## SrAgSi in P-6m2
PBEsol results
average volume per atom: 23.7 Å³ per atom

## (100)-oriented ordered ReSe1.5S0.5 surface in P-1
r2SCAN results
VBM depth below vacuum: 5.38 eV

## Mg2Hf3O8 in P6_3mc
HSE06 results
E_form: -3.26 eV per atom

## carbon subsulfide in Cmce
HSE06 results
calculated minimum direct band gap: 2.56 eV

## Sr2Bi in I4/mmm
r2SCAN results
calculated E_gap: 0.00 eV

## V8Si8As7Te in P4mm
revTPSS results
D_calc: 6.21 g/cc
DOS at the Fermi level: 0.24 per eV per atom

## PdSiSe in Pca2_1
DD-RSH-CAM with spin-orbit coupling results
offset of the lowest direct gap above the band gap calculated with DD-RSH-CAM: 0.49 eV

## CoNi2OsRh2Pt3 in I4mm
r2SCAN results
shear modulus G: 128 GPa
modulus of elasticity in tension: 330 GPa

## Cs10LiBiCu4Nb4Te20 in C2
r2SCAN+rVV10 results
D_calc: 5.00 g/cc
energy relative to competing phases: 39 meV atom⁻¹
atomization energy per atom: 3.44 eV per atom

## (103)-oriented Zr3Ta2Ga3C surface in P4/mmm
r2SCAN results
work function Φ: 3.72 eV

## (302)-oriented HgZn2Si3As6 surface in I2_12_12_1
r2SCAN results
surface energy γ: 0.70 J/m^2

## RbAgZrS3 in Cmcm, elements: metals
r2SCAN results
lowest antisite pair formation energy: 0.71 eV